Simulation summary

At the r²SCAN level, La3Pd5 (P-62m) shows an unscreened plasma frequency of 2.49 eV, an RMS Fermi velocity of 3.71 ×10⁵ m/s, a product of electrical resistivity ρ and carrier mean free path λ of 31.6 ×10⁻¹⁶ Ω m², a lowest free-carrier plasma energy of 2.42 eV, a largest principal plasma frequency of 2.62 eV and a resistivity–mean free path product along the best axis of 28.7 ×10⁻¹⁶ Ω m².
At the r²SCAN level, Rb2Pd2US4 (C2/m) shows an unscreened plasma frequency of 0.77 eV, an RMS Fermi velocity of 1.77 ×10⁵ m/s, a product of electrical resistivity ρ and carrier mean free path λ of 161 ×10⁻¹⁶ Ω m², a lowest free-carrier plasma energy of 0.17 eV, a largest principal plasma frequency of 1.16 eV and a resistivity–mean free path product along the best axis of 71.5 ×10⁻¹⁶ Ω m².
According to r²SCAN, SnNbS2 (P-6m2) has an unscreened plasma frequency of 3.90 eV, an RMS Fermi velocity of 7.10 ×10⁵ m/s, a product of electrical resistivity ρ and carrier mean free path λ of 26.9 ×10⁻¹⁶ Ω m², a lowest free-carrier plasma energy of 1.95 eV, a largest principal plasma frequency of 4.57 eV and a resistivity–mean free path product along the best axis of 20.5 ×10⁻¹⁶ Ω m².
According to r²SCAN, Nb2BAs (P6_3/mmc) has an unscreened plasma frequency of 3.12 eV, an RMS Fermi velocity of 4.31 ×10⁵ m/s, a product of electrical resistivity ρ and carrier mean free path λ of 23.5 ×10⁻¹⁶ Ω m², a lowest free-carrier plasma energy of 2.65 eV, a largest principal plasma frequency of 3.90 eV and a resistivity–mean free path product along the best axis of 17.2 ×10⁻¹⁶ Ω m².
At the r²SCAN level, Ti2WAu (P4/mmm) shows an unscreened plasma frequency of 4.45 eV, an RMS Fermi velocity of 3.91 ×10⁵ m/s, a product of electrical resistivity ρ and carrier mean free path λ of 10.3 ×10⁻¹⁶ Ω m², a lowest free-carrier plasma energy of 3.90 eV, a largest principal plasma frequency of 4.70 eV and a resistivity–mean free path product along the best axis of 9.54 ×10⁻¹⁶ Ω m².
According to r²SCAN, NiZr2S4 (Fd-3m) has an unscreened plasma frequency of 1.11 eV, an RMS Fermi velocity of 2.16 ×10⁵ m/s and a product of electrical resistivity ρ and carrier mean free path λ of 91.9 ×10⁻¹⁶ Ω m².
According to r²SCAN, Pt3Cu4Au2 (C2/m) has an unscreened plasma frequency of 4.97 eV, an RMS Fermi velocity of 6.34 ×10⁵ m/s, a product of electrical resistivity ρ and carrier mean free path λ of 13.6 ×10⁻¹⁶ Ω m², a lowest free-carrier plasma energy of 4.53 eV, a largest principal plasma frequency of 5.49 eV and a resistivity–mean free path product along the best axis of 12.0 ×10⁻¹⁶ Ω m².
According to r2SCAN+rVV10, AgW6Te6 (C2/m) has an unscreened plasma frequency of 1.37 eV, an RMS Fermi velocity of 2.65 ×10⁵ m/s, a product of electrical resistivity ρ and carrier mean free path λ of 77.7 ×10⁻¹⁶ Ω m², a lowest free-carrier plasma energy of 0.70 eV, a largest principal plasma frequency of 1.75 eV and a resistivity–mean free path product along the best axis of 57.3 ×10⁻¹⁶ Ω m².
At the r²SCAN level, BaCePt2As2 (P-3m1) shows an unscreened plasma frequency of 2.80 eV, an RMS Fermi velocity of 2.71 ×10⁵ m/s, a product of electrical resistivity ρ and carrier mean free path λ of 29.2 ×10⁻¹⁶ Ω m², a lowest free-carrier plasma energy of 0.49 eV, a largest principal plasma frequency of 3.41 eV and a resistivity–mean free path product along the best axis of 20.2 ×10⁻¹⁶ Ω m².
At the r²SCAN level, VFeRuGa (F-43m) shows an unscreened plasma frequency of 1.12 eV, an RMS Fermi velocity of 2.68 ×10⁵ m/s and a product of electrical resistivity ρ and carrier mean free path λ of 106 ×10⁻¹⁶ Ω m².
At the r²SCAN level, HfCr3Ge2 (P6_3/mmc) shows an unscreened plasma frequency of 1.80 eV, an RMS Fermi velocity of 2.14 ×10⁵ m/s, a product of electrical resistivity ρ and carrier mean free path λ of 36.5 ×10⁻¹⁶ Ω m² and a degree of transport spin polarisation of -100 %.
According to r²SCAN, HfPd6In5 (Cmmm) has an unscreened plasma frequency of 4.36 eV, an RMS Fermi velocity of 6.23 ×10⁵ m/s, a product of electrical resistivity ρ and carrier mean free path λ of 17.7 ×10⁻¹⁶ Ω m², a lowest free-carrier plasma energy of 3.37 eV, a largest principal plasma frequency of 5.26 eV and a resistivity–mean free path product along the best axis of 12.9 ×10⁻¹⁶ Ω m².
At the r²SCAN level, Sr2Y3Sn4 (P2_1/c) shows an unscreened plasma frequency of 0.83 eV, an RMS Fermi velocity of 1.83 ×10⁵ m/s, a product of electrical resistivity ρ and carrier mean free path λ of 152 ×10⁻¹⁶ Ω m², a lowest free-carrier plasma energy of 0.59 eV, a largest principal plasma frequency of 1.03 eV and a resistivity–mean free path product along the best axis of 110 ×10⁻¹⁶ Ω m².
At the r²SCAN level, Rh6PtCu (C2/m) shows an unscreened plasma frequency of 4.12 eV, an RMS Fermi velocity of 2.75 ×10⁵ m/s, a product of electrical resistivity ρ and carrier mean free path λ of 8.95 ×10⁻¹⁶ Ω m², a lowest free-carrier plasma energy of 3.74 eV, a largest principal plasma frequency of 4.34 eV and a resistivity–mean free path product along the best axis of 8.29 ×10⁻¹⁶ Ω m².
At the r2SCAN+rVV10 level, Pd2RuTe6 (Pnnm) shows an unscreened plasma frequency of 2.28 eV, an RMS Fermi velocity of 3.66 ×10⁵ m/s, a product of electrical resistivity ρ and carrier mean free path λ of 37.5 ×10⁻¹⁶ Ω m², a lowest free-carrier plasma energy of 2.09 eV, a largest principal plasma frequency of 2.37 eV and a resistivity–mean free path product along the best axis of 34.7 ×10⁻¹⁶ Ω m².
At the r²SCAN level, NdRuSi (P4/nmm) shows an unscreened plasma frequency of 3.50 eV, an RMS Fermi velocity of 3.74 ×10⁵ m/s, a product of electrical resistivity ρ and carrier mean free path λ of 16.0 ×10⁻¹⁶ Ω m², a lowest free-carrier plasma energy of 3.28 eV, a largest principal plasma frequency of 3.90 eV and a resistivity–mean free path product along the best axis of 13.2 ×10⁻¹⁶ Ω m².
According to r²SCAN, La2MgZn4Al3 (P-4m2) has an unscreened plasma frequency of 4.49 eV, an RMS Fermi velocity of 6.70 ×10⁵ m/s, a product of electrical resistivity ρ and carrier mean free path λ of 16.9 ×10⁻¹⁶ Ω m², a lowest free-carrier plasma energy of 3.74 eV, a largest principal plasma frequency of 4.82 eV and a resistivity–mean free path product along the best axis of 14.6 ×10⁻¹⁶ Ω m².
According to r²SCAN, MgPdCuSi (F-43m) has an unscreened plasma frequency of 7.12 eV, an RMS Fermi velocity of 10.4 ×10⁵ m/s and a product of electrical resistivity ρ and carrier mean free path λ of 10.2 ×10⁻¹⁶ Ω m².
At the r²SCAN level, TiPd5Au6 (Cmmm) shows an unscreened plasma frequency of 3.88 eV, an RMS Fermi velocity of 4.60 ×10⁵ m/s, a product of electrical resistivity ρ and carrier mean free path λ of 16.8 ×10⁻¹⁶ Ω m², a lowest free-carrier plasma energy of 3.32 eV, a largest principal plasma frequency of 4.19 eV and a resistivity–mean free path product along the best axis of 14.8 ×10⁻¹⁶ Ω m².
According to r²SCAN, Ba4N12Te (R-3) has an unscreened plasma frequency of 1.20 eV, an RMS Fermi velocity of 1.60 ×10⁵ m/s, a product of electrical resistivity ρ and carrier mean free path λ of 61.1 ×10⁻¹⁶ Ω m², a lowest free-carrier plasma energy of 1.07 eV, a largest principal plasma frequency of 1.42 eV and a resistivity–mean free path product along the best axis of 43.1 ×10⁻¹⁶ Ω m².
At the r²SCAN level, Ca2RhSi3 (Fmmm) shows an unscreened plasma frequency of 3.68 eV, an RMS Fermi velocity of 4.54 ×10⁵ m/s, a product of electrical resistivity ρ and carrier mean free path λ of 18.2 ×10⁻¹⁶ Ω m², a lowest free-carrier plasma energy of 1.68 eV, a largest principal plasma frequency of 4.45 eV and a resistivity–mean free path product along the best axis of 13.1 ×10⁻¹⁶ Ω m².
According to r²SCAN, MgZr2Pt (P4mm) has an unscreened plasma frequency of 4.29 eV, an RMS Fermi velocity of 5.45 ×10⁵ m/s, a product of electrical resistivity ρ and carrier mean free path λ of 15.2 ×10⁻¹⁶ Ω m², a lowest free-carrier plasma energy of 3.37 eV, a largest principal plasma frequency of 4.69 eV and a resistivity–mean free path product along the best axis of 12.8 ×10⁻¹⁶ Ω m².
At the r²SCAN level, YAuZnIn (F-43m) shows an unscreened plasma frequency of 6.26 eV, an RMS Fermi velocity of 10.6 ×10⁵ m/s and a product of electrical resistivity ρ and carrier mean free path λ of 13.3 ×10⁻¹⁶ Ω m².
At the r²SCAN level, Nb6PtCu (Pm-3) shows an unscreened plasma frequency of 3.37 eV, an RMS Fermi velocity of 2.36 ×10⁵ m/s and a product of electrical resistivity ρ and carrier mean free path λ of 11.4 ×10⁻¹⁶ Ω m².